HSE06 gives substitutional phosphorus on the silicon site in hafnon (HfSiO4) (global-minimum configuration found for each charge state) (remark: not checked against measurements) a hydrostatic strain-induced shift in formation energy for charge state q = +1 at ΔV/V = -1.5%, with EF at the valence band maximum of -36 meV, a hydrostatic strain-induced shift in formation energy for charge state q = +1 at ΔV/V = +1.5%, with EF at the valence band maximum of 35 meV, a formation enthalpy change of the defect in charge state +1 with -2% equibiaxial strain in the (001) plane, Fermi energy at the valence-band edge of -9 meV, a formation enthalpy change of the defect in charge state +1 with +2% equibiaxial strain in the (001) plane, Fermi energy at the valence-band edge of -17 meV, a change in defect formation energy at -1% strain under uniaxial stress along [100] for charge state +1, most favorable orientation, Fermi level at the VBM of 1 meV and a change in defect formation energy at +1% strain under uniaxial stress along [100] for charge state +1, most favorable orientation, Fermi level at the VBM of -3 meV.
RPBE//rev-vdW-DF2 gives the reaction HCN* → CN* + H* on Si-terminated TiSi(210) (axes b < c < a) a barrier height from the adsorbed reactant to the transition state of 1.02 eV and an ETS − E(gas-phase reactant) of 0.08 eV.
r²SCAN-D4//PBE0-D3(BJ) gives the gas-phase reaction AlMe2(StBu) → AlMe2(SH) + Me2C=CH2 (remark: not checked against measurements) a ΔH^‡(298 K), single step of 196.9 kJ/mol.
r2SCAN predicts that a Si dangling bond (backed by three Si, a model of the Pb1 centre) with As in place of the Si near the interface of Si(001)/SiO2 system (at a depth of 0.7 Å in the Si from interface 2) (remark: one site in one model; not checked against measurements) has a passivation reaction energy (negative if exothermic) exchanging atoms with grey As and Si (Fermi level at mid-gap of Si) of -1.41 eV.
r²SCAN with HSE06 band edges gives substitutional selenium on the oxygen site in anatase TiO2 (under the most favourable growth conditions for the dopant, Δμ_Se = -0.94 eV and Δμ_O = -3.99 eV relative to the elemental phases) (remark: not checked against measurements) a formation energy at the VBM for charge state +5 of -8.79 eV, a formation energy at the VBM for charge state +4 of -6.73 eV, a formation energy at the VBM for charge state +3 of -4.29 eV, a formation energy at the VBM for charge state +2 of -2.39 eV, a formation energy at the VBM for charge state +1 of 0.47 eV and a formation energy at the VBM for charge state 0 of 2.43 eV.
DD-r²SCAN gives substitutional cadmium on the hafnium site in baddeleyite-type HfO2 (spin state with total moment 2 μB for defect charge +2 and 1 μB for defect charge +1) (remark: the same atoms are lower as another defect; such values missed their lab check) a vertical photoluminescence energy for electron capture at charge +2 of 4.60 eV.
optB88-vdW on rev-vdW-DF2 geometries gives an ordered monolayer of the alcohol C4H10O (R-OH → RO* + ½ H2, R = butyl) on bare Co(0001) (5.44 molecules per nm², 2 per cell) (remark: not checked against measurements; uncertain by about 0.2 μB) a m_spin(coated FM slab) − m_spin(uncoated FM slab) of 0.0 μB per molecule.
HSE06 predicts that free-standing SnO monolayer with an F adatom (remark: such sites, shapes and spins missed their lab check) has an overall spin moment when the charge is -2 of 1 μ_B, a shortest F–Sn bond length, charge state -2 of 2.04 angstrom, a F atom height h relative to the outer atomic plane of the sheet at charge -2 of 1.36 angstrom and a Bader charge of the F atom in charge state -2 of -0.83 e.
r²SCAN with HSE06 band edges gives As on Al's site in zinc-blende AlP (F-43m) (in the growth that favours it most, with chemical potentials relative to the elements of 0 eV for As and -1.49 eV for Al) (remark: not checked against measurements) a formation energy at the VBM for charge state +2 of -0.66 eV, a formation energy at the VBM for charge state +1 of 0.22 eV, a formation energy at the VBM for charge state 0 of 1.64 eV, a formation energy at the VBM for charge state -1 of 4.18 eV, a formation energy at the VBM for charge state -2 of 6.97 eV and a defect formation energy E^f for a mid-gap Fermi level of 1.36 eV.
r²SCAN on r²SCAN+rVV10 geometries gives a C atom (bonded to H, N and C, and to Si of the surface) of intact adsorbed pyrrole on dried amorphous SiO2, with strained, exposed Si and 1.4 free OH per nm² (coverage 0.69 per nm²) (remark: one small patch, and a learned potential made the glass; the surface is metastable, as it has a lower form) a ground-state QTAIM charge of C of -0.04 e, a Bader atomic charge q(C) in the core-hole final state, hole charge counted of -0.92 e and a core-hole-induced increase in the adsorbate's Bader electron count (overestimates CT) of 0.16.
RPBE//rev-vdW-DF2 predicts that the reaction CHCHCHCHCHO* + O* → CHCHCCHCHO* + OH* on Ru(0001) (remark: not checked against measurements) has a reaction energy for separately adsorbed reactants and products of 0.39 eV.
scalar-relativistic r²SCAN predicts that a neutral Fe atom interacting with a neutral Cs atom in vacuum (lowest state identified, negative values mean the cesium end is negative) has a dipole moment at a separation of 1.3 Å of -0.50 D, a dipole moment at a separation of 1.4 Å of -0.42 D, a dipole moment at a separation of 1.5 Å of -0.19 D, a dipole moment at a separation of 1.6 Å of 0.22 D, a dipole moment at a separation of 1.8 Å of 1.80 D and a dipole moment at a separation of 2 Å of 5.56 D.
r²SCAN+rVV10 predicts that the reaction Al (adatom) + Ga (top layer) → Al (top layer) + Ga (adatom) (an adatom's exchange into the top layer) on clean GaN(11-20) (1.14 nm² cell) has a ZPE correction to the reaction energy of 0.03 eV.
DD-RSH-CAM predicts that substitutional vanadium on the tungsten site in tungstenite (WS2) (P63/mmc, hexagonal) (remark: less sure for a partly filled d or f shell; this method missed its lab check) has a transition level ε(0/1−) measured from the VBM of 0.29 eV and a transition level ε(0/1−) measured down from the CBM of 1.33 eV.
RPBE//rev-vdW-DF2 predicts that the elementary step NH3* → NH2* + H* on NH-covered Mo(110) with 7.1 preadsorbed NH per nm² (1.12 nm² surface supercell) (remark: not checked against measurements; the layer rearranges into a lower form than its reference; the layer has a lower arrangement that the search missed; the search may have missed a lower arrangement of the layer) has a reaction energy for separately adsorbed reactants and products of -0.66 eV.
scalar-relativistic PBE0 predicts that a neutral V atom interacting with a neutral As atom in vacuum (zero of energy at infinitely separated atoms, lowest electronic state obtained) (remark: not checked against measurements) has an interaction potential at an internuclear distance of 2 Å of -1.689 eV.
HSE06 at r²SCAN's lattice predicts that a defect pair of substitutional aluminum on the zinc site and an oxygen self-interstitial in InGaZnO4 (P2/m, monoclinic) (Ga and Zn ordered in rows, charge +1, C1 symmetry, local vibrational mode: the 3rd highest of 4) (remark: its lab check passed, but had no case like this; may lie within the host's longitudinal optical band) has a harmonic vibrational wavenumber of 718 cm^-1.
LDA predicts that gadolinium- and fluorine-doped TiO2 anatase (1 Gd in place of titanium and 1 F in place of oxygen in 8 formula units) (lowest-energy arrangement identified, unstressed, Cm, a ≤ b in the ideal anatase setting) (remark: not checked against measurements) has a unit-cell edge length a of 3.741 angstrom, a unit cell parameter b of 3.770 angstrom, a c of 10.026 angstrom, a unit-cell volume per formula unit (V/Z) of 35.35 Å3 and a max. cell-angle deviation from 90° of 1.0 degrees.
transition-state theory on optB88-vdW//r²SCAN+rVV10 (no better than guessing on published processes) gives the initial uptake of tricarbonyl(trimethylenemethane)ruthenium after the inhibitor acetic acid (100 Pa; a layer with a one-molecule gap in each cell wherever it stays) on TiN(111) having a complete layer of O at the next N positions with H on one O in three, as against amorphous SiO2 with 4.1 OH/nm² (precursor partial pressure 10 Pa) (remark: r2SCAN+rVV10 missed its lab check on sticking probabilities; first steps on ideal surfaces, not a film's selectivity; one patch of a glass that a learned potential made; the reference surface relaxed to a lower form; the slab has a lower form; this approach missed its lab check on selectivity; uptake on oxidised TiN is rough) a log10 of the uptake rate on oxidised TiN over that on SiO2 at 150 °C of -0.9.
transition-state theory on r²SCAN+rVV10 predicts that the reaction O-H* + HfBr4 → O-HfBr3* + HBr (first ligand exchange) on hydroxyl-terminated α-Al2O3(0001), 15.3 bridging OH per nm² (surface cell area 1.37 nm²) (remark: this method missed its lab check on barriers; a lower path may exist) has a log10 k (s⁻¹) for barrier crossing from the adsorbed state, 100 °C of -5.1, a log10 k (s⁻¹) for barrier crossing from the adsorbed state, 200 °C of -1.2, a log10 k (s⁻¹) for barrier crossing from the adsorbed state, 300 °C of 1.4 and a log10 k (s⁻¹) for barrier crossing from the adsorbed state, 400 °C of 3.2.
r2SCAN predicts that an O vacancy (charge +1; the missing O was bonded to 4 Zn; nearest metals Zn at 1.9 Å, Zn at 1.9 Å, Zn at 2.0 Å, Zn at 2.4 Å and Zn at 3.4 Å) in amorphous In-Zn oxide (In:Zn = 1:2) (remark: not checked against measurements; a learned potential made the glass; it may ionize in a larger cell; this form is never the stable one in HSE06) has a standard deviation of the full EPR spectrum due to In, Ga and H hyperfine splittings of 19.2 mT, a standard deviation of the full EPR spectrum due to In, Ga and H hyperfine splittings excluding the largest-contributing nucleus of 17.3 mT and a normalized participation ratio of the spin density (~160-atom cell) of 0.118.
rev-vdW-DF2 predicts that scission of surface-bound Al(CH3)3 into surface-bound Al(CH3)2 and CH3 on Rh(111) (remark: this method puts whole depositions too far uphill) has a reaction energy for separately adsorbed reactants and products of -0.24 eV.
LAK on r²SCAN geometries gives a Zn atom (bonded to 4 O; 1.74 Å from the defect) at an O vacancy holding two H (charge +2; as one H on metal and a hydroxyl; the missing O was bonded to 1 In and 3 Zn; nearest metals Zn at 1.7 Å, Zn at 2.2 Å, Zn at 2.2 Å, In at 2.5 Å and Zn at 3.0 Å) in a-InGaZnO (In:Ga:Zn = 2:1:3) (remark: such values missed their lab check; a learned potential made the glass) a ⁶⁷Zn quadrupole coupling constant (C_Q) of 20.5 MHz.
rev-vdW-DF2 predicts that CH3 overlayer on Ir(211) (1.09 nm² surface supercell) has a work function at an adsorbate density of 10.1 nm⁻² of 4.83 eV, a q_Bader per adsorbate (average, 10.1 nm⁻²) of -0.14 e, a work function at an adsorbate density of 11.0 nm⁻² of 4.74 eV and a q_Bader per adsorbate (average, 11.0 nm⁻²) of -0.14 e.